Computed values

We ran our DFT code (r²SCAN) on gallium-doped silicon grown at 1200 °C with a dopant concentration of 10^20.1 cm⁻³ (remark: in holes, at the solubility limit) and found that its log10 of the doping limit per cm³ is 20.51.
We ran our DFT code (r²SCAN) on a crystal of ZnTe grown at anion share 0.23 and a temperature of 1000 °C, with phosphorus doping of 10^19.3 per cm³ (remark: in holes, at the solubility limit) and found that its log10 of the doping limit per cm³ is 20.42.
When a crystal of SnS grown at anion share 1 and a temperature of 310 °C, with sodium doping of 10^19.08 per cm³ is calculated with our DFT code (r²SCAN) (remark: in holes, at the solubility limit), the log10 of the doping limit per cm³ is 20.12.
When gallium-doped germanium grown at 800 °C with a dopant concentration of 10^20.1 cm⁻³ is calculated with VASP (PBEsol) (remark: in holes, at the solubility limit), the log10 of the doping limit per cm³ is 20.90.
We ran VASP (PBEsol with hybrid band edges) on a crystal of ZnTe grown at anion share 0.22 and a temperature of 1000 °C, with arsenic doping of 10^19.25 per cm³ (remark: in holes, at the solubility limit) and found that its log10 of the doping limit per cm³ is 19.53.
We ran VASP (PBEsol) on GaAs grown in a hydrogen ambient (10^−1 bar, 900 °C, anion share 0.6) with Be at a doping level of 10^20 cm⁻³ and given a post-growth anneal at 400 °C (remark: in holes, at the solubility limit) and found that its log10 of the doping limit per cm³ is 20.85.
When a crystal of MoS2 grown at anion share 0.76 and a temperature of 1100 °C, with niobium doping of 10^19.8 per cm³ is calculated with VASP (PBEsol with hybrid band edges) (remark: in holes, at the solubility limit), the log10 of the doping limit per cm³ is 20.08.
We ran VASP (PBEsol with hybrid band edges) on 4H-SiC, doped with 10^18 cm⁻³ Al, grown at 1600 °C with anion share 0.8 (remark: in holes, at the solubility limit) and found that its log10 of the doping limit per cm³ is 16.93.
We ran our DFT code (r²SCAN) on a crystal of WS2 grown at anion share 0.6 and a temperature of 900 °C, with tantalum doping of 10^20 per cm³ (remark: in holes, at the solubility limit) and found that its log10 of the doping limit per cm³ is 20.69.
We ran our DFT code (r²SCAN) on a crystal of BP grown at anion share 0 and a temperature of 1100 °C, with silicon doping of 10^20.1 per cm³ (remark: in holes, at the solubility limit) and found that its log10 of the doping limit per cm³ is 19.48.
When a crystal of SnO grown at anion share 1 and a temperature of 620 °C, with sodium doping of 10^19.1 per cm³ is calculated with VASP (PBEsol with hybrid band edges) (remark: in holes, at the solubility limit), the log10 of the doping limit per cm³ is 18.99.
We ran our DFT code (r²SCAN) on GaP with 20% GaAs, doped with 10^18.95 cm⁻³ Be, grown at 1000 °C with anion share 0.45 (remark: in holes, at the solubility limit) and found that its log10 of the doping limit per cm³ is 20.39.
When GaSb, doped with 10^20.52 cm⁻³ Zn, grown at 700 °C with anion share 0.6 and 10^−3 bar of hydrogen, annealed at 350 °C is calculated with VASP (PBEsol with hybrid band edges) (remark: in holes, at the solubility limit), the log10 of the doping limit per cm³ is 20.36.
When CuAlO2 doped to 10^19.85 cm⁻³ with magnesium and prepared at a growth temperature of 1080 °C, a copper share of 0 and an anion share of 1 is calculated with our DFT code (r²SCAN) (remark: in holes, at the solubility limit), the log10 of the doping limit per cm³ is 20.68.
We ran our DFT code (r²SCAN) on a crystal of GaSb grown at anion share 1 and a temperature of 700 °C, with beryllium doping of 10^20.53 per cm³ (remark: in holes, at the solubility limit) and found that its log10 of the doping limit per cm³ is 20.65.
We ran VASP (PBEsol with hybrid band edges) on GaSb, doped with 10^19 cm⁻³ Cd, grown at 400 °C with anion share 0.65 (remark: in holes, at the solubility limit) and found that its log10 of the doping limit per cm³ is 19.27.
We ran HSE (25% exact exchange, 33% in cubic BN) defect energies in mass action on BP, doped with 10^19.6 cm⁻³ Be, grown at 1100 °C with anion share 0.5 and 10^−1 bar of hydrogen, annealed at 700 °C (remark: in holes, at the solubility limit) and found that its log10 of the doping limit per cm³ is 18.47.
When a crystal of SnSe grown at anion share 1 and a temperature of 400 °C, with sodium doping of 10^19 per cm³ is calculated with VASP (PBEsol with hybrid band edges) (remark: in holes, at the solubility limit), the log10 of the doping limit per cm³ is 19.78.
When Ge_(1−x)Si_x (x = 50%) doped with 10^19.85 cm⁻³ Ga and grown at 700 °C is calculated with VASP (PBEsol with hybrid band edges) (remark: in holes, at the solubility limit), the log10 of the doping limit per cm³ is 19.88.
When WS2–MoS2 mixed crystal with 5% MoS2 and Nb impurities at a density of 10^20.25 cm⁻³ (growth conditions: 900 °C, anion share 0.7) is calculated with HSE06 defect energies with mass action (remark: in holes, at the solubility limit), the log10 of the doping limit per cm³ is 20.42.
We ran our DFT code (r²SCAN) on GaP grown in a hydrogen ambient (10^−2 bar, 900 °C, anion share 0.45) with Be at a doping level of 10^17.7 cm⁻³ and given a post-growth anneal at 500 °C (remark: in holes, at the solubility limit) and found that its log10 of the doping limit per cm³ is 20.14.
We ran HSE06 defect energies in mass action on 4H-SiC, doped with 10^19.6 cm⁻³ Al, grown at 1950 °C with anion share 0.5 and 10^−1 bar of hydrogen (remark: hydrogen from H2 or its compound with the anion, whichever gives it the lower chemical potential; in holes, at the solubility limit) and found that its log10 of the doping limit per cm³ is 18.81.
We ran VASP (PBEsol with hybrid band edges) on a crystal of GaSe grown at anion share 0.75 and a temperature of 800 °C, with beryllium doping of 10^17.6 per cm³ (remark: in holes, at the solubility limit) and found that its log10 of the doping limit per cm³ is 13.43.